Calculated properties

Compound, System, Method, Remark, Result
alpha-cristobalite SiO₂ (101) surface carrying 4.9 × 10¹⁴ single silanols/cm², "band of the O-H stretch of OH bonded to Hf (the 3rd highest in wavenumber of 3 such; one mode per cell) at the reacting site after the step O-Hf(C5H5)(OH)2* + H2O → O-Hf(OH)3* + CpH (earlier: HfCp(NMe2)3 binds at O-H and loses NMe2 as HNMe2, then H2O replaces the grafted group's NMe2 with OH, releasing HNMe2 (twice)), cell area 1.6 nm²", r²SCAN+rVV10, the product may have lower forms, average interatomic distance in the bonds that stretch 0.962 Å; bond-projected interatomic force constant in Cartesian coordinates 49.8 eV/Å²
β-Si₃N₄(0001) with 6.0 NH₂/nm² and 6.0 NH/nm², "band of the C-C stretch of CH bonded to two C and Ru (mixed with the bend of CH bonded to two C and Ru; the higher in wavenumber of 2 such; one mode per cell) at the reacting site after the step Ru(chd)(CO)3 → Ru(chd)(CO)2* + CO (chd = 1,3-cyclohexadiene), cell area 1.5 nm²", rev-vdW-DF2, the product may have lower forms, average interatomic distance in the bonds that stretch 1.429 Å